Simulation summary

Task: estimate the PBEsol on rescaled r²SCAN geometries result for a free-standing (110) nanofilm (thickness 1.14 nm) of Cu (Fm$\bar{3}$m) (9 atomic layers, with 5.5 O atoms/nm² adsorbed in an ordered layer on the top face) (remark: not checked against measurements).
Answer: E$_{ads}$ per O atom (vs. ½ O$_2$, negative = exothermic, ZPE excluded) -1.67 eV